With r2SCAN, we obtain for Clᵢ diffusion in Pd₂Si in P6̄2m, No. 189 (on the way Cl takes a site of Pd and pushes that atom out, at the highest saddle for diffusion in three dimensions, Cl next to 1 Si and 4 Pd, host Si/Pd displaced off the lattice sites) a nearest Cl–Si separation of 2.22 Å, a nearest Cl–Pd separation of 2.43 Å, an off-center displacement of Cl from the vacancy at the nearest ideal Si site of 0.73 Å, a distance from Cl to the nearest Pd vacancy of 2.6 Å and a jump length λ of the chlorine atom of 2.82 Å.